Computed values

C14H18Cl2N2O2Pd (space group P21/c)
functional: r2SCAN+rVV10
number of electrons in occupied 2p states per C atom: 2.8
carbon 2p band centre (filled states only, valence band top at zero): -5.38 eV
number of electrons in occupied 2p states per O atom: 4.2
oxygen 2p band centre (filled states only, valence band top at zero): -5.01 eV
number of electrons in occupied 3p states per Cl atom: 5.5
chlorine 3p band centre (filled states only, valence band top at zero): -2.27 eV

KTP-type potassium germanyl phosphate
functional: r2SCAN
number of electrons in occupied 3p states per P atom: 1.1
phosphorus 3p band centre (filled states only, valence band top at zero): -5.48 eV
number of electrons in occupied 2p states per O atom: 5.1
oxygen 2p band centre (filled states only, valence band top at zero): -2.87 eV

HSO3F (space group P212121)
functional: r2SCAN+rVV10
number of electrons in occupied 1s states per H atom: 0.4
hydrogen 1s band centre (filled states only, valence band top at zero): -8.17 eV
number of electrons in occupied 3p states per S atom: 1.3
sulfur 3p band centre (filled states only, valence band top at zero): -5.96 eV
number of electrons in occupied 2p states per O atom: 4.8
oxygen 2p band centre (filled states only, valence band top at zero): -2.47 eV

Pd4 Sc5 Zn1 (space group P4/mmm)
functional: r2SCAN
number of electrons in occupied 3d states per Sc atom: 1.8
occupied Sc 3d band center relative to the Fermi level: -2.26 eV
number of electrons in occupied 4d states per Pd atom: 9.3
occupied Pd 4d band center relative to the Fermi level: -3.73 eV
number of electrons in occupied 3d states per Zn atom: 9.9
occupied Zn 3d band center relative to the Fermi level: -7.32 eV

PdZn3 (space group I4/mmm)
functional: r2SCAN
number of electrons in occupied 4d states per Pd atom: 9.6
occupied Pd 4d band center relative to the Fermi level: -3.64 eV
number of electrons in occupied 3d states per Zn atom: 10
occupied Zn 3d band center relative to the Fermi level: -7.86 eV

Au1 Te1 Y4 (space group Pnma)
functional: r2SCAN
number of electrons in occupied 4d states per Y atom: 2.1
occupied Y 4d band center relative to the Fermi level: -1.70 eV
number of electrons in occupied 5d states per Au atom: 9.5
occupied Au 5d band center relative to the Fermi level: -5.29 eV
number of electrons in occupied 5s states per Te atom: 1.6
occupied Te 5s band center relative to the Fermi level: -12.51 eV

Ir3 La2 Ru1 (space group P63/mmc)
functional: r2SCAN
number of electrons in occupied 5d states per Ir atom: 7.9
occupied Ir 5d band center relative to the Fermi level: -2.72 eV

Ag1 Sn1 Te2 (space group R-3m)
functional: r2SCAN+rVV10
number of electrons in occupied 4d states per Ag atom: 9.9
occupied Ag 4d band center relative to the Fermi level: -4.32 eV
number of electrons in occupied 5s states per Sn atom: 1.7
occupied Sn 5s band center relative to the Fermi level: -6.65 eV
number of electrons in occupied 5p states per Sn atom: 2.1
number of electrons in occupied 5s states per Te atom: 1.8